Computed values

Formula; Symmetry; Case; Method; Result
rhombohedral ordered WSe₁.₇₅S₀.₂₅; R3m; freestanding sheet, 2 layers; r2SCAN+D3(BJ); "mean distance to the nearest neighbour 2.488 Å; height between the outermost atoms 9.912 Å; mean spacing of the layers 6.536 Å"
trigonal K₂GeF₆; P3̄m1; (101̄0) face, 9.7 Å film; PBEsol; "mean distance to the nearest neighbour 2.017 Å; distance between the film's outermost nuclei 7.902 Å; shortest distance between two atoms 1.799 Å"
rhombohedral Ga₂NAs; R3m; (112̄0) face, 3.6 Å film; PBEsol; "mean distance to the nearest neighbour 1.993 Å; distance between the film's outermost nuclei 2.848 Å; shortest distance between two atoms 1.855 Å"
monoclinic Hf₃S₄Se₂; Cm; freestanding sheet, 2 layers; PBE+D3(BJ); "mean distance to the nearest neighbour 2.561 Å; height between the outermost atoms 8.990 Å; mean spacing of the layers 5.918 Å"
orthorhombic ScVTe₁₀; Amm2; freestanding sheet, 2 layers; PBE+D3(BJ); "mean distance to the nearest neighbour 2.822 Å; height between the outermost atoms 12.35 Å; mean spacing of the layers 7.160 Å"
orthorhombic InS; Pnnm; (010) face, 16.0 Å film; PBE; "mean distance to the nearest neighbour 2.568 Å; distance between the film's outermost nuclei 13.25 Å; shortest distance between two atoms 2.550 Å"
beta-Si₃N₄; -; (0001) face, 4.4 Å film; PBE; "mean distance to the nearest neighbour 1.675 Å; distance between the film's outermost nuclei 3.609 Å; shortest distance between two atoms 1.616 Å"
orthorhombic YSc₂InAlN₅; Imm2; (010) face, 4.6 Å film; r2SCAN; "mean distance to the nearest neighbour 2.163 Å; distance between the film's outermost nuclei 2.768 Å; shortest distance between two atoms 1.970 Å"
Ba2Bi3; Immm; (010) surface, 3.9 Å film; PBEsol; "mean distance to the nearest neighbour 3.278 Å; distance between the film's outermost nuclei 2.869 Å; shortest distance between two atoms 2.869 Å"
Ti2HfCN2; Imm2; (010) surface, 8.7 Å film; PBEsol; "mean distance to the nearest neighbour 2.077 Å; distance between the film's outermost nuclei 6.617 Å; shortest distance between two atoms 1.988 Å"
trigonal CuNiTe₂; P3̄m1; (101̄0) face, 10.8 Å film; PBE; "mean distance to the nearest neighbour 2.615 Å; distance between the film's outermost nuclei 9.486 Å; shortest distance between two atoms 2.560 Å"
monoclinic Ni₂PAsS₂; P2₁; (001) face, 11.3 Å film; PBE; "mean distance to the nearest neighbour 2.245 Å; distance between the film's outermost nuclei 9.913 Å; shortest distance between two atoms 2.145 Å"
tetragonal ordered Ge₀.₅Si₀.₅O₂; P4̄2₁m; (001) face, 11.1 Å film; PBEsol; "mean distance to the nearest neighbour 1.805 Å; distance between the film's outermost nuclei 9.988 Å; shortest distance between two atoms 1.751 Å"
orthorhombic CrVO₄; Cmcm; (110) face, 9.2 Å film; PBEsol; "mean distance to the nearest neighbour 1.728 Å; distance between the film's outermost nuclei 7.500 Å; shortest distance between two atoms 1.669 Å"
monoclinic ordered CoGe₀.₅Si₀.₅; P2₁; (001) face, 4.5 Å film; PBE; "mean distance to the nearest neighbour 2.292 Å; distance between the film's outermost nuclei 3.743 Å; shortest distance between two atoms 2.220 Å"
Cd2As3I; C2/c; (001) surface, 15.6 Å film; PBEsol; "mean distance to the nearest neighbour 2.599 Å; distance between the film's outermost nuclei 14.66 Å; shortest distance between two atoms 2.403 Å"
rhombohedral InGaPAs; R3m; (112̄0) face, 6.2 Å film; PBE; "mean distance to the nearest neighbour 2.486 Å; distance between the film's outermost nuclei 4.935 Å; shortest distance between two atoms 2.371 Å"
WC-type NbN; -; (112̄0) face, 8.8 Å film; PBEsol; "mean distance to the nearest neighbour 2.142 Å; distance between the film's outermost nuclei 7.152 Å; shortest distance between two atoms 2.043 Å"
chalcopyrite CdGeAs₂; -; (110) face, 4.2 Å film; r2SCAN; "mean distance to the nearest neighbour 2.412 Å; distance between the film's outermost nuclei 3.241 Å; shortest distance between two atoms 2.342 Å"
orthorhombic ordered PdSi₀.₅Ge₀.₅; Pmc2₁; (010) face, 18.5 Å film; PBEsol; "mean distance to the nearest neighbour 2.437 Å; distance between the film's outermost nuclei 17.25 Å; shortest distance between two atoms 2.348 Å"
monoclinic ordered Hf₀.₅Ti₀.₅O₂; C2/m; (100) face, 5.0 Å film; PBEsol; "mean distance to the nearest neighbour 1.959 Å; distance between the film's outermost nuclei 3.861 Å; shortest distance between two atoms 1.884 Å"
trirutile-type MgTa₂O₆; -; (001) face, 9.2 Å film; PBEsol; "mean distance to the nearest neighbour 1.888 Å; distance between the film's outermost nuclei 8.425 Å; shortest distance between two atoms 1.851 Å"
alpha-quartz GeO2; P3221; (0001) surface, 5.8 Å film; PBE; "mean distance to the nearest neighbour 1.711 Å; distance between the film's outermost nuclei 5.109 Å; shortest distance between two atoms 1.639 Å"
tiemannite (HgSe); -; (110) face, 11.1 Å film; PBE; "mean distance to the nearest neighbour 2.657 Å; distance between the film's outermost nuclei 9.208 Å; shortest distance between two atoms 2.635 Å"